First-principles data

an isolated pair of neutral Ta and Hg atoms, lowest electronic state found, classical scattering by the repulsive part of the potential, Ta striking Hg at rest, by laboratory energy / scalar-relativistic r²SCAN (remark: not checked against measurements) / Sn(E = 190 eV): 537 eV Å² / Sn(E = 571 eV): 1060 eV Å² / Sn(E = 1902 eV): 2110 eV Å² / Sn(E = 5706 eV): 3730 eV Å²
rutile TiO2 (space group P42/mnm), Pd substituting for Ti, charge -2, spin 1, about D2h symmetry, nucleus: Ti with 6 O at 1.86 to 2.03 Å, 3.53 Å from the atom with the most spin, mean of 4 alike / PBEsol on HSE06 geometries / spin density integrated over the atom's Voronoi cell: 0.037 electrons
gaseous AsCl2(hmds), name: (bis(trimethylsilyl)amino)dichloroarsine / binary-encounter-Bethe (BEB) theory on Hartree-Fock orbitals with an ωB97M-V threshold (remark: not checked against measurements) / electron-impact total ionization cross section (TICS) at 70 eV: 34.0 Å² / electron-impact total ionization cross section (TICS) at 100 eV: 32.8 Å² / electron-impact total ionization cross section (TICS) at 200 eV: 25.5 Å² / electron-impact total ionization cross section (TICS) at 500 eV: 14.7 Å² / electron-impact total ionization cross section (TICS) at 1000 eV: 8.86 Å²
fluorinated wurtzite ZnO(10-10), with 11.9 F per nm², surface Zn atom (bonded to 2 O and 2 F, and to O of the adsorbate; 2.6 Å below the adsorbate-free surface's top heavy atom) beside intact adsorbed acetic acid, coverage 0.75 per nm² / HSE06 ΔSCF on r²SCAN+rVV10 geometries (remark: its lab check passed, but had no case like this; the surface is metastable, as it has a lower form) / Zn 2p3/2 BE shift from the substrate signal: 0.48 eV
Fe (space group Im-3m), under (112)[11-1] shear, all other stress components relaxed / PBEsol (remark: not checked against measurements; approximate; only a few wavevectors were tested) / critical true stress σc (elastic instability occurs first): 15.1 GPa / engineering shear strain at the onset of instability: 24.2 %
amorphous In-Zn oxide (In:Zn = 1:2), O atom (bonded to 1 In and 3 Zn; to 2 In and 2 Zn without the defect; 2.67 Å from the defect) at an O vacancy holding two H (charge 0; as two H on metals; the missing O was bonded to 2 In and 1 Zn; nearest metals Zn at 1.8 Å, In at 1.9 Å, In at 2.4 Å, In at 3.1 Å and Zn at 3.6 Å) / r2SCAN (remark: such values missed their lab check; a learned potential made the glass) / ¹⁷O quadrupolar coupling constant C_Q: -2.73 MHz / EFG asymmetry parameter η: 0.83
monoclinic ZrO2, Ru substituting for Zr, charge +1, spin 3/2, about C1 symmetry, nucleus: Zr with 7 O at 2.04 to 2.25 Å, 3.2 Å from the atom with the most spin / HSE06 (remark: hardly checked against measurements for such a metal; the isotropic part is numerically unsure by about 3 MHz; the isotropic part lacks core polarization) / A(⁹¹Zr) principal value (smallest in magnitude): -5.85 MHz / A(⁹¹Zr) principal value (middle in magnitude): -6.35 MHz / ⁹¹Zr principal hyperfine coupling constant of largest magnitude: -9.03 MHz
In on Si's site near the interface of amorphous SiO2 on amorphous InGaZnO4 (model 2), 0.3 Å into the amorphous SiO2 from interface 1, at a site bonded to 4 O / TASK (remark: one site in one model; shallow levels aren't counted) / stable defect charge from VBM to CBM of amorphous InGaZnO4: -1 e
a-SiO2 surface with an areal OH density of 4.1 × 10¹⁴ cm⁻², reaction O-H* + SiMe(NMe2)3 → O-SiMe(NMe2)2* + HNMe2 (first ligand exchange), simulation box cross-sectional area: 1.45 nm2 / transition-state theory on HSE06-D3(BJ)//r²SCAN+rVV10 with a ωB97M-V cluster correction (remark: r2SCAN+rVV10 missed its lab check on barriers; one patch of a glass that a learned potential made) / log10 of the rate constant (s⁻¹) for reaction from the adsorbed state at 100 °C: -0.1 / log10 of the rate constant (s⁻¹) for reaction from the adsorbed state at 200 °C: 2.7 / log10 of the rate constant (s⁻¹) for reaction from the adsorbed state at 300 °C: 4.5 / log10 of the rate constant (s⁻¹) for reaction from the adsorbed state at 400 °C: 5.7
non-crystalline In–Ga–Zn oxide with [In]:[Ga]:[Zn] = 10:1:1, Ga atom (with a share of the trapped electrons; neighbours O at 1.82, 1.85 and 1.88 Å; nearest metal In at 2.69 Å; 4.02 Å from the defect) at interstitial H (charge -1; as a hydroxyl; nearest metals In at 2.6 Å, In at 2.6 Å, In at 2.8 Å, In at 2.9 Å and Zn at 2.9 Å) / HSE06 on r²SCAN geometries (remark: such values missed their lab check; a learned potential made the glass; metals trap two of the electrons, and in HSE06 such forms are almost never as stable as charge +1; includes a lasting rearrangement of the glass) / ⁷¹Ga quadrupole coupling constant (C_Q): 15.8 MHz / EFG asymmetry parameter η: 0.30
outward diffusion of N at the Al-terminated Al3Ti(110) surface, the most weakly bound atom of an adsorbed layer of 5.7 N atoms/nm² (4 per cell), with the others left on the surface, from its most stable site up to 2.15 Å deep to that on the surface / rev-vdW-DF2 (remark: not checked against measurements) / energy barrier for the entire pathway, neglecting zero-point vibrational energy: 0.29 eV / ZPE correction to the activation energy: -0.02 eV / pre-exponential factor k0 of the rate coefficient at 300 °C: 6.6e+12 s⁻¹
SiCl2F2 adsorbed on silicon-terminated ZrSi2(021) (lattice axes c < a < b) / RPBE//rev-vdW-DF2 (remark: the same calculation in rev-vdW-DF2 missed its lab check) / energy of adsorption (negative = exothermic): 0.17 eV / ΔE_form (ref. HF(g), SiH4(g), HCl(g), H2(g)): -3.51 eV
Si (space group Fd-3m), nickel on the silicon site at the undissociated 60° dislocation, Burgers vector 1/2⟨110⟩, line along ⟨110⟩, glide plane (111), core structure: glide set, with a 5/7 ring and its core atoms paired along the line, one defect per 15.4 Å of line / r2SCAN / nearest-neighbour distance of Ni in the bulk, charge state -1: 2.25 angstrom / net charge on the nickel atom from Löwdin population analysis, for the bulk defect with total charge -1: 0.61 e / Hirshfeld-projected atomic moment of nickel in the bulk for defect charge -1: 1.00 μ_B
4H-SiC (space group P63mc), N on C's site next to a vacancy of Si, on the hexagonal site of C and the quasi-cubic site of Si, net spin 2 μB at charge -1 and 1 μB at charge -2 / HSE06 (remark: the carrier changes its orbital on the way; such barriers missed their lab check, and real ones can be far lower) / Marcus barrier height for electron trapping at the defect with charge -1: 0.20 eV
interstitial O in amorphous In-Ga-Zn oxide (In:Ga:Zn = 1:1:4), at a site where it rests at charge 0 as a peroxide ion, with O bonded to Zn at 2.00 Å, In at 2.20 Å, and O bonded to Zn at 1.97 Å, Zn at 1.99 Å / HSE06 (relaxed in HSE06) (remark: a learned potential made the glass; not checked against measurements, and a related check on crystals missed; one site in one model; includes a lasting rearrangement of the glass; a lower form of another sort isn't counted) / correlation energy U: -0.67 eV
As dangling bond (backed by one As, one Ga and one In) with added O near the interface of Al2O3 on As-terminated In0.5Ga0.5As(001), 0.9 Å beneath the top (001) surface of In0.5Ga0.5As, As-terminated, in contact with Al2O3, interface 1 / TASK (remark: one site in one model; a metastable level in HSE06; a lower structure may be missing; the passivant also bonds to other atoms; the passivant doesn't stay bonded at the defect; the defect moves or rebonds away from this site; the same calculation in HSE06 missed its lab check) / defect transition level (-1/-2) above EV of In0.5Ga0.5As: 0.49 eV
an extra F atom in amorphous TaN, mean over cells, no tunneling / r²SCAN + harmonic transition-state theory (remark: not checked against measurements; a most stable site has a host atom moved to another place, and a lower one may have been missed; an unconverged hop may be higher; leaves out a cell with no converged saddle; for H in metallic glasses such barriers are mostly above the measured ones; a learned potential made the glass; may be off by several orders of magnitude) / base-10 logarithm of the diffusivity in m²/s at 25 °C: -59.1 / base-10 logarithm of the diffusivity in m²/s at 100 °C: -48.6 / base-10 logarithm of the diffusivity in m²/s at 400 °C: -30.0
ZB Al0.67Sc0.33N containing 4.17% calcium and 4.17% hafnium (cation basis), σ = 0, single SQS configuration, Al28Sc16Hf2Ca2N48 / PBEsol (remark: not checked against measurements) / a lattice parameter: 4.588 angstrom
the aqueous cleavage of the Si-N bond of Si(NHSiH3)2(NH2)-NHSiH3 (a cluster model of silicon nitride) by acid hydrolysis with H3O⁺, 3 further explicit waters, etchant at 1 mol/L, an alternative to the lowest path found, associative path / ωB97M-V/SMD//B3LYP-D4 (remark: this method missed its lab check; rough, as a constrained structure stands in for a saddle; ωB97M-V's Si-N barriers are far below those from measured etch rates) / Gibbs free energy barrier at 25 °C (largest rise from the reactants or any preceding minimum): 32.9 kJ/mol
Al(CH3)2Cl* → Al(CH3)Cl* + CH3* step on a mixed Al/Ni-terminated NiAl(110) slab carrying 1.2 co-adsorbed iPr-amd per nm², 1.64 nm² cell, iPr-amd: N,N'-diisopropylacetamidinate / rev-vdW-DF2 (remark: the barrier may be too high, as the path starts above the reactants' lowest state; the saddle has no imaginary mode on a rigid slab) / r(Al···C) of the scissile bond in the transition structure: 3.02 angstrom / net QTAIM charge on the adsorbate in the transition state: 0.01 e / ΔE_ZPE‡ for the forward reaction: -0.03 eV
ordered Hf0.5Zr0.5O2 (space group Pc), Al substituting for Hf neighboring Ti substituting for Hf, polar orthorhombic phase, Hf and Zr in alternate (001) planes, charge -1, atom: Ti with 7 O at 1.88 to 2.60 Å, part of the defect / PBEsol ΔSCF on r²SCAN geometries (remark: such values missed their lab check, which had only other elements) / ΔEB(Ti 2p) relative to Ti_Hf (q = 0): -0.36 eV
Mo1 P1 (space group P-6m2), bound N–vacancy pair, with the vacancy on the Mo site,, nitrogen with 3 P and 1 Mo in its coordination shell / PBEsol on rescaled r²SCAN geometries (remark: not checked against measurements) / Eb of interstitial N to the vacancy (no ZPE, Eb > 0 for attraction): 1.26 eV / N–vacancy binding energy (relative to interstitial N, positive for attraction, with r2SCAN ZPE correction): 1.29 eV
HF2⁻ attack on a Si(OSiH3)(OH)2-OSiH3 cluster representing SiO2 with Si–O bond rupture in aqueous medium, associative pathway, 6 additional explicit waters, etchant concentration 1 mol/L / ωB97M-V/SMD//B3LYP-D4 (remark: this method missed its lab check; the change with temperature is unreliable) / Gibbs free energy barrier at 80 °C (largest rise from the reactants or any preceding minimum): 55.7 kJ/mol / log10 of the reaction rate per bond in 1/s from the Eyring equation at 80 °C with 1 M etchant: 4.6
intermediate of the gas-phase reaction Ru(cyclo[CHCHCHCHN])(EtCp) + Si(NH2)4 → Ru(cyclo[CHCHCHCHN])(NH2) + Si(NH2)3(cyclo[C(CH2CH3)CHCHCHCH]), singlet, with both the old and the new bonds; second reactant: a molecular model of an amino group; surface modeled: silicon nitride / ωB97M-V//ωB97X-D3(BJ) (remark: not checked against measurements) / H_rel (298 K, separated reactants as zero): 202.0 kJ/mol
vitreous Al3O3N, one Kr atom, deepest energy well in a single cell, centered 2.48 Å from the closest atom of the undisturbed matrix, with a closest contact of 2.75 Å between Kr and O / r²SCAN on r²SCAN+rVV10 geometries (remark: not checked against measurements; a learned potential made the glass) / insertion energy (from the gas phase, negative when bound): 1.96 eV
(110) surface of tungsten with a 2×1 superstructure of oxygen in threefold hollows at half-monolayer coverage, surface W atom (bonded to H, O and 10 W; 1.2 Å below the adsorbate-free surface's top heavy atom) beside the adsorbed product of the step SiH3(NiPr2) → SiH3* + NiPr2*, at a coverage of 0.88/nm² / RPBE ΔSCF on r²SCAN+rVV10 geometries (remark: its lab check passed, but had no case like this; the product may have lower forms) / W 4f7/2 core-level binding energy relative to EF (calibrated against one experimental peak): 31.42 eV / W 4f7/2 BE shift from the substrate signal: 0.03 eV
H2O adsorbed on Ru(0001) precovered with 1.3 dmpd per nm², 1.59 nm² cell, dmpd: 2,4-dimethylpentadienyl / rev-vdW-DF2 / net atoms-in-molecules (AIM) charge of the adsorbate: -0.01 e / ΔWF on adsorption: -0.12 eV / highest harmonic vibrational frequency of the adsorbate: 3541 cm-1
C adatoms on the ferromagnetic Ni(111) face, carbon coverage of 2.1 nm⁻², most stable position / rev-vdW-DF2 / ν_min(C) (lowest of 3 modes, fixed host): 533 cm-1 / C vib. freq. (fixed host, 2nd highest of 3 modes): 537 cm-1 / vibrational wavenumber of C in the frozen host (highest of its three modes): 570 cm-1
the aqueous cleavage of the Si-O bond of Si(OSiH3)F2-OSiH3 (a cluster model of SiO2) by OH⁻, 4 further explicit waters, etchant at 1 mol/L, associative path / LC-ωPBE-D3(BJ)/SMD//B3LYP-D4 (remark: this method missed its lab check; the change with temperature is unreliable) / log10 of the reaction rate per bond in 1/s from the Eyring equation at 80 °C with 1 M etchant: 2.8
β-Si3N4(0001) functionalized with 6.0 NH2 and 6.0 NH per square nanometer, reaction N-H* + Al(iBu)3 → N-Al(iBu)2* + isobutane (first ligand exchange), simulation box cross-sectional area: 1.50 nm2 / HSE06-D3(BJ)//r²SCAN+rVV10 / lowest unoccupied orbital energy of the slab on the vacuum scale after the step, once any gaseous product has left: -0.86 eV
bare AlN(10-10), Ta atom (in Cl4Ta; bonded to 4 Cl, and to 2 N of the surface) of reacted TaCl5 (split into Cl4Ta (on Al and N) and Cl (on Al)), coverage 1.08 per nm² / r²SCAN+rVV10 (remark: other products may be lower) / shortest Ta-Cl bond distance: 2.33 angstrom / maximum Ta–Cl bond length: 2.64 angstrom / shortest Ta–N bond length to the surface: 1.86 angstrom / length of the longest bond from tantalum to surface nitrogen: 2.07 angstrom / height h above the top non-H atom of the adsorbate-free slab: 1.6 angstrom
reconstruction of clean monoclinic HfO2(001) in which 2 Br were then put in place of O at 2.8 per nm², recoil ejection of HfBr2 from the surface, outward-normal kick to the whole HfBr2 group incl. shared ligands, 3 Hf-O and 2 Br-Hf bonds to the surface, Hf 2.47 Å below the highest atom, 1.06 nm² cell, 0 K / r²SCAN molecular dynamics (remark: not checked against measurements; may be off, as the trajectory didn't conserve energy well) / estimated asymptotic outward kinetic energy of HfBr2O for an initial recoil energy of 11.77 eV: 0.31 eV